DFT results

According to PBE+D3(BJ), a sheet of ZrTiSe4 (P2/m) (1 layer) has a nearest-neighbor distance averaged over all atoms of 2.592 Å, a separation of the outermost nuclei along the surface normal of 3.215 Å, a lattice parameter a of 3.619 Å and a cell parameter along the b axis of 6.268 Å.

At the PBEsol level, the (110) B3 titanium monocarbide surface (8.3 Å thick layer) shows a nearest-neighbor distance averaged over all atoms of 1.980 Å, a slab thickness between the outermost nuclei of 6.496 Å and a min. internuclear distance of 1.960 Å.

According to PBE, the (110) surface of Heusler LuCu2In (Fm-3m) (7.0 Å film) has a nearest-neighbor distance averaged over all atoms of 2.793 Å, a slab thickness between the outermost nuclei of 4.704 Å and a min. internuclear distance of 2.787 Å.

At the r²SCAN level, the (0001) ScCd3 surface (P63/mmc, no. 194) (4.8 Å thick layer) shows a nearest-neighbor distance averaged over all atoms of 2.969 Å, a slab thickness between the outermost nuclei of 2.896 Å and a min. internuclear distance of 2.969 Å.

At the PBEsol level, a (010)-cut slab of TiVS2 (≈12-Å-thick layer with the outermost Ti substituted by Cr, indices in the ordered crystal's lattice basis) (remark: doubtful) shows a nearest-neighbor distance averaged over all atoms of 2.297 Å, a separation of the outermost nuclei along the surface normal of 10.25 Å and a dNN between a substituted site and the rest of the film of 2.215 Å.

According to r²SCAN, the (001) surface of rock-salt ZrN (Fm-3m) (9.1 Å film) has a nearest-neighbor distance averaged over all atoms of 2.213 Å, a slab thickness between the outermost nuclei of 6.936 Å and a min. internuclear distance of 2.130 Å.

At the PBEsol level, the (311) NiCu2 surface (Fm-3m, no. 225) (11.4 Å thick layer) shows a nearest-neighbor distance averaged over all atoms of 2.317 Å, a slab thickness between the outermost nuclei of 10.33 Å and a min. internuclear distance of 2.268 Å.

According to PBE, a (0001) film of Mg3Au (about 8 Å thick, with Al for the outermost Mg) has a nearest-neighbor distance averaged over all atoms of 2.737 Å, a separation of the outermost nuclei along the surface normal of 6.514 Å and a dNN between a substituted site and the rest of the film of 2.752 Å.